ZnSiO₃ [C2/m, monoclinic], neutral Zn-on-Si antisite defect, 30-atom supercell by PBE → average outward breathing displacement of the defect's nearest neighbours 0.237 Å, max. displacement of host atoms 0.351 Å
InTe, (110)-oriented slab, ~11 Å thick, outermost In replaced by Pb by WC → density of electronic states g(E) within roughly 0.2 eV on either side of the Fermi level 0.371 states/eV per atom